With DFT (LDA), we obtain for cation-codoped polar orthorhombic ZrO₂ containing In (6.25% of cation sites) and Ta (6.25% of cation sites) (stress-free, single Zr₂₈In₂Ta₂O₆₄ special quasirandom structure, collective polarization reversal through the Pbcm intermediate with oxygen crossing the cation planes) (remark: not checked against measurements) a ΔEsw (switching barrier) of 128.4 meV per formula unit, an energy of the switched state referenced to the as-built state, dopants staying on the same sites of 0.5 meV per formula unit and a half of the polarisation reversal 2P_s along the c-axis of 66.5 μC/cm2.

Calculations on a Pt-on-Si substitution in α-quartz SiO₂ (charge 0, spin 1, about C2 symmetry, nucleus: Pt with 4 O at 1.87 to 1.89 Å, part of the defect and with the most spin) with r2SCAN on HSE06 geometries yield a local spin population from Voronoi analysis of 0.988 electrons.

Calculations on V_O + 2 F near the a-Al₂O₃/a-InGaZn₄O₇ interface (distance from interface 2 into the amorphous Al₂O₃: 0.4 Å) with DFT-r2SCAN (remark: one site in one model; a nearby site is lower; a lower state of another sort isn't counted; includes a wider rearrangement of the stack; an unsure charge correction; a lower structure may be missing; not checked against measurements) yield a ΔE_pass relative to F₂ molecules, EF at mid-gap of a-InGaZn₄O₇ (negative = exothermic) of -6.73 eV and a ΔE_rxn for passivation from 2 HF releasing H₂ (exothermic negative), at mid-gap EF of amorphous InGaZn₄O₇ of -1.10 eV.

Calculations on La,Al-codoped polar orthorhombic (Pca2_1) HfO₂ with La on 3.12% and Al on 3.12% of the cation sites and compensating vacancies on 1.56% of the O sites (stress-free, one Hf₃₀LaAlO₆₃ SQS, most favourable unconstrained ferroelectric reversal path identified in a cell of 32 f.u.) with r2SCAN+rVV10 (remark: not checked against measurements) yield a ΔEsw (switching barrier) of 38.6 meV per formula unit.

With transition-state theory on rev-vdW-DF2//r2SCAN+rVV10, we obtain for the reaction AlMe3 → C3H8Al* + H* (by C-H scission; AlMe3 = trimethylaluminium) at a full inhibitor layer of butanethiol (bound by BuSH → C4H9S* + ½ H2; 6.1 per nm²) on bare Cu(111) (1.48 nm² cell, gas at 10 Pa) (remark: not checked against measurements; a structure isn't fully relaxed; from a constrained structure, not a true saddle; includes a rearrangement of the surface; the inhibitors move aside, over an unknown barrier; with estimated vibrations) a log k (base 10, k in s⁻¹) for the surface reaction from the adsorbed state at 250 °C of -19.3.

Calculations on the reaction [Zn(H₂O)₆]²⁺ + C₅H₅N ⇌ [Zn(C₅H₅N)(H₂O)₅]²⁺ + H₂O in aqueous solution (ligand, in any protonation state: pyridine) with r2SCAN-D4/SMD//B3LYP-D4 with no outer waters (remark: the same calculation in ωB97M-V/SMD missed its lab check; the method's mean absolute error on like measurements is 8.8 log units) yield a log10 of the complex formation constant at 25 °C of 2.0.

Calculations on hexagonal CaPt₅ in P6/mmm with DFT-r2SCAN (remark: not checked against measurements) yield a G/A (ballistic) across (0001) of 0.721 ×10¹⁵ S/m², a G/A (ballistic) across (101̄0) of 0.514 ×10¹⁵ S/m², a G/A (ballistic) across (112̄0) of 0.525 ×10¹⁵ S/m², a G/A (ballistic) across (101̄1) of 0.706 ×10¹⁵ S/m² and an orientation-averaged ballistic conductance per unit area of 0.641 ×10¹⁵ S/m².

With RPBE//rev-vdW-DF2, we obtain for the SiH₂CH₃/W(110) adsorption system (remark: the same calculation in rev-vdW-DF2 missed its lab check) a formation energy w.r.t. CH₄(g) + SiH₄(g) + H₂(g) of -1.56 eV.

Calculations on an In atom (bonded to 5 O; 2.16 Å from the defect) at an O vacancy (charge 0; the missing O was bonded to 2 In and 2 Zn; nearest metals Zn at 1.7 Å, In at 2.2 Å, In at 2.6 Å, Zn at 3.0 Å and Ga at 3.1 Å) in amorphous In-Ga-Zn oxide (In:Ga:Zn = 1:1:2) with HSE06 on r2SCAN geometries (remark: such values missed their lab check, which had only other elements; a learned potential made the glass) yield a C_Q(¹¹⁵In) of -190 MHz.

Calculations on a C atom (bonded to 3 H and Ga; one of 2 alike) of intact adsorbed GaMe3 on amorphous Al₂O₃ bearing 7.2 fluorine atoms per square nanometer (surface coverage 0.90 nm⁻²) with r2SCAN on r2SCAN+rVV10 geometries (remark: one small patch, and a learned potential made the glass; the surface is metastable, as it has a lower form; at best metastable, as a reacted form is lower; a bond of the surface opens) yield a C Bader charge (ground state) of -0.40 e, a C Bader charge (core-hole state, incl. hole charge) of -1.24 e, an adsorbate Bader electron gain in the core-hole state (overstates charge transfer) of 0.10 and a spread of initial-state C 1s binding-energy shifts over like sites (maximum minus minimum) of 0.26 eV.

With HSE06-D3(BJ)//r2SCAN+rVV10, we obtain for the reaction O-H* + SiH3Me → O-SiH2Me* + H2 (SiH3Me = methylsilane) on amorphous Si₂N₂O slab bearing NH₂ (1.7 nm⁻²), OH (3.4 nm⁻²) and NH (3.4 nm⁻²) (lateral cell area: 1.18 nm²) (remark: r2SCAN+rVV10 missed its lab check on barriers; its edge-sharing tetrahedra may be unusually reactive; one patch of a glass that a learned potential made; the slab has a lower form) an ETS − EIS, with the adsorbed state as initial state (IS) of 1.38 eV and a transition-state energy referenced to the reactants at infinite separation of 0.91 eV.

Calculations on the gas-phase reaction ZrBr4 + H2S → ZrBr3(SH) + HBr with ωB97M(2)//PBE0-D3(BJ) (remark: not checked against measurements) yield an enthalpy change of the reaction at 298 K of 67.5 kJ mol⁻¹.

Calculations on interstitial Al in rutile TiO2 in P42/mnm with DD-RSH-CAM (remark: a lower state may be missing; this method missed its lab check on levels) yield a FWHM at 300 K of the luminescence from hole capture by a centre of charge +2 of 0.75 eV.

With a collision-limit estimate on ωB97M(2)//PBE0-D3(BJ), we obtain for the gas-phase reaction Rh(dmap)3 → Rh(dmap)2 + dmap (dmap: 1-dimethylamino-2-propoxo) (remark: not checked against measurements) a log10 of an upper bound on the high-pressure rate constant in s⁻¹ at 200 °C of -1.3, a log10 of an upper bound on the high-pressure rate constant in s⁻¹ at 300 °C of 2.9 and a log10 of an upper bound on the high-pressure rate constant in s⁻¹ at 400 °C of 5.8.

With harmonic transition-state theory on r2SCAN+rVV10//rev-vdW-DF2, we obtain for the reaction MoO2(NH)Br* + H* → MoO2(NH)* + HBr* on Mo/N-terminated β-Mo2N(001) (remark: the same calculation in rev-vdW-DF2 missed its lab check on barriers; the program warned about an electronic state; only an estimate, as no saddle converged) a base-10 logarithm of the per-site forward rate constant in s⁻¹ at 200 °C and unit coverages of -17.9, a base-10 logarithm of the per-site forward rate constant in s⁻¹ at 300 °C and unit coverages of -12.2 and a base-10 logarithm of the per-site forward rate constant in s⁻¹ at 400 °C and unit coverages of -8.1.

With DFT-r2SCAN, we obtain for zb-GaN:Gd with Gd on 50% of cation sites (fully relaxed, single Ga₂₄Gd₂₄N₄₈ SQS) (remark: not checked against measurements) a cell parameter a of 4.908 Å.

With PBE0-D3(BJ)//ωB97X-D3(BJ), we obtain for the gas-phase silylation Ir(acac)(cod) + SiH4 → Ir(SiH3)(cod) + Hacac (Hacac: acetylacetone (enol), acac: acetylacetonate, cod: 1,5-cyclooctadiene) (remark: not checked against measurements) a 298 K enthalpy of the transition structure for elementary step 1 of 2 on the singlet PES relative to infinitely separated reactants of 12.7 kJ mol⁻¹.

Calculations on the In₂Se₃ monolayer (α-In₂Se₃ type) (relaxed from a polar start, fourfold metal below and sixfold above) with PBEsol in Quantum ESPRESSO on VASP's geometries (remark: not checked against measurements; another form is lower than the polar one) yield a vertical 2D polarization (up is positive) of -10.82 pC/m.

With r2SCAN ΔSCF on r2SCAN+rVV10 geometries, we obtain for a C atom (bonded to 3 H and C; one of 4 alike) of intact adsorbed Zr(NEtMe)4 on bare CoSi₂(111) slab whose topmost trilayer is Si–Co–Si (surface coverage 0.91 nm⁻²) (remark: its lab check passed, but had no case like this) a C 1s core-level binding energy relative to EF (calibrated against one experimental peak) of 285.06 eV.

With DFT-r2SCAN, we obtain for an In atom (bonded to 5 O; 3.67 Å from the defect) at interstitial H (charge -1; as a hydroxyl; nearest metals In at 2.9 Å, In at 2.9 Å, In at 2.9 Å, In at 3.0 Å and In at 3.0 Å) in non-crystalline In₂O₃ (remark: not checked against measurements; a learned potential made the glass; it may ionize in a larger cell; metals trap two of the electrons, and in HSE06 such forms are almost never as stable as charge +1; includes a lasting rearrangement of the glass; without the cell's charged background, about 0.2 eV higher per unit of positive charge; with the core hole its sign may differ) a ΔEB(In 1s, initial state) with respect to the pristine-film In average of 0.05 eV and an In 1s binding energy shift in the initial-state approximation, relative to the same atom without the defect of -0.09 eV.

Calculations on the reaction Ir(CH2CHCH2)3(g) + 21/2 H2(g) → Ir(s) + 9 CH4(g) with r2SCAN+rVV10//rev-vdW-DF2 (remark: this method missed its lab check, putting depositions too far uphill) yield a ΔE_elec of reaction of -11.82 eV, a reaction free energy at 200 °C with each gas at 1 bar of -9.37 eV, a reaction free energy at 300 °C with each gas at 1 bar of -9.17 eV and a reaction free energy at 400 °C with each gas at 1 bar of -8.93 eV.

With LC-ωPBE-D3(BJ)/SMD//B3LYP-D4, we obtain for Si–O bond scission in Si(OH)₃-OSi(OH)₃, a molecular model of SiO₂, via acidic hydrolysis with H₃O⁺ in water (4 additional explicit water molecules, 1 M etchant, associative pathway, not the lowest path found) (remark: this method missed its lab check; probably too high, as the hydronium must stay beside the bond) an overall free-energy barrier ΔG‡ (25 °C, largest climb from the reactants or any earlier minimum) of 85.1 kJ mol⁻¹.

Calculations on Ta(NH2)Cl5 adsorbed on N-terminated ε-TaN(10-11) with rev-vdW-DF2 (remark: some starts fell apart, so it may be short-lived) yield a Bader net charge Q_ads of -1.15 e, a ΔWF on adsorption, 1.12 nm² per adsorbate of 0.66 eV and a highest-frequency harmonic mode of the adsorbate of 3340 1/cm.

Calculations on antiperovskite Sc₃AlC in Pm3̄m with r2SCAN + Boltzmann transport with electron-phonon scattering (remark: this method missed its lab check; its Fermi surface is small, so slight doping could change this greatly) yield a ρph(295 K) of 31.8 μΩ-cm and a phonon-limited electron mean free path at 295 K, calculated as ρλ divided by the phonon-limited resistivity of 51.5 nm.

With spin-polarized r2SCAN+rVV10 on geometries relaxed without spin, we obtain for a ferroelectric o-phase (Pca21) Hf₀.₅Zr₀.₅O₂ (001) layer between two grounded Ti-terminated TiN (111) contacts (8 cation planes thick, ordered alloy, rock-salt TiN strained to fit the film, abrupt single-domain model, polarization counted from cubic fluorite, with 1/6 O removed for each outermost cation at its top interface, at the top electrode) (remark: the same calculation in r2SCAN+rVV10 missed its lab check; a band edge is near the Fermi level in r2SCAN+rVV10, so carriers may spill into the film; includes any change in the interface's bonding) a change in the interfacial barrier EC − EF on ferroelectric switching (P away from minus toward the electrode) of 0.48 eV.

Calculations on polar orthorhombic (Pca21) ZrO₂ with Sc on 6.25% of the cation sites and compensating vacancies on 1.56% of the O sites ((001) film, in-plane biaxial strain -1%, a single quasi-random Zr₃₀Sc₂O₆₃ configuration, best (lowest) unconstrained path found for reversing P in 32 f.u.) with r2SCAN+rVV10 (remark: not checked against measurements; the path passes a structure below both polar states) yield a ΔEsw (switching barrier) of 28.5 meV per formula unit.

With r2SCAN+rVV10, we obtain for charge-compensated Al-doped tetragonal Hf₀.₅Zr₀.₅O₂ (P42/nmc) with Al on 12.5% of cation sites and vacancies on 3.12% of O sites (epitaxially strained to the (111) plane of the polar phase at +2% biaxial strain, in its own lowest-energy orientation, single Hf₁₄Zr₁₄Al₄O₆₂ SQS) (remark: the tetragonal cell is distorted, and is tetragonal only on average) a crystal density of 7.562 g/cm³ and an effective polar phonon frequency of 266 1/cm.

Calculations on the aqueous cleavage of the Sn-O bond of Sn(CH3)(OH)2-OSn(OH)2CH3 (a cluster model of a tin-oxo resist) by acetic acid (with 3 extra explicit water molecules and 1 M etchant, route where the new group first attaches to the metal) with ωB97M-V/SMD//B3LYP-D4 (remark: this method missed its lab check; no saddle was found, so a constrained structure stands in for it; includes the metal's uptake of water; the metal may hold too few waters; forms with a further bridge, which can be much lower, were left out) yield an electronic energy ΔE of the first TS (formation of the tin-oxygen bond) with the isolated reactants as zero of -56.2 kJ mol⁻¹ and an electronic energy of the second transition state relative to the separated reactants (Sn-O forms and Sn-O breaks) of -74.9 kJ/mol.

With transition-state theory on rev-vdW-DF2//r2SCAN+rVV10 (no better than guessing on published processes), we obtain for the initial uptake of (benzene)(1,3-cyclohexadiene)ruthenium with no inhibitor on model native CuO_x surface (Cu₂O(100), 5.6 bridge-bonded OH per nm²) relative to an amorphous SiO₂ surface (4.1 OH per nm²) (10 Pa precursor partial pressure) (remark: this method missed its lab check on sticking probabilities; first steps on ideal surfaces, not a film's selectivity; one patch of a glass that a learned potential made; the limits are for a further step that takes 1 s or no time; the slab has a lower form; this approach missed its lab check on selectivity; uptake on SiO2 may be too low; uptake on oxidised Cu is rough) a lower limit of log10 of the uptake rate on oxidised Cu over that on SiO₂ at 150 °C of -10.4, a lower limit of log10 of the uptake rate on oxidised Cu over that on SiO₂ at 250 °C of -8.2, a lower limit of log10 of the uptake rate on oxidised Cu over that on SiO₂ at 350 °C of -6.7, an upper limit of lg(R_Cu,ox/R_SiO₂) at T = 150 °C of -7.0, an upper limit of lg(R_Cu,ox/R_SiO₂) at T = 250 °C of -2.8 and an upper limit of lg(R_Cu,ox/R_SiO₂) at T = 350 °C of 0.0.

Calculations on Fe in an interstitial position in beta-Si₃N₄ (charge 0, spin 1, about S6 symmetry, nucleus: Si with 4 N at 1.73 to 1.74 Å, 4.53 Å from the atom with the most spin, mean of 6 alike) with PBEsol on HSE06 geometries yield a local spin population from Voronoi analysis of -0.002 electrons.

Calculations on the gas-phase reaction Hf(NiPr2)4 → Hf(NHiPr)(NiPr2)3 + propene with ωB97M-V//PBE0-D3(BJ) (remark: not checked against measurements) yield an enthalpy change of the reaction at 298 K of 27.8 kJ mol⁻¹, a ΔG (298 K, 1 bar) of -36 kJ mol⁻¹, a ΔG (500 K, 1 bar) of -78 kJ mol⁻¹ and a ΔG (700 K, 1 bar) of -119 kJ mol⁻¹.

Calculations on the gas-phase dissociative ionization e⁻ + RuO2F2 → RuOF2 + O⁺ + 2 e⁻ with PBE0-D3(BJ)//ωB97X-D3(BJ) (remark: not checked against measurements) yield a thermodynamic threshold energy at 0 K of 17.32 eV.